DFT results

Task: estimate the r2SCAN result for Si diffusion along the Σ5 (210)[001] symmetric tilt grain boundary in fcc Al (remark: this method missed its lab check).
Answer: solute segregation energy from the preferred site in bulk aluminum (negative for binding) -0.34 eV

Task: estimate the PBEsol result for H hopping along the Al/TiN coincidence interface (Al(111) ∥ TiN(111), Ti-terminated) (commensurate 13:12 interface supercell, rotated 16.1°, TiN strained -1.7%/-1.7%) (remark: the same calculation in r2SCAN missed its lab check; an idealized interface).
Answer: solute segregation energy from the preferred site in bulk aluminum (negative for binding) -0.64 eV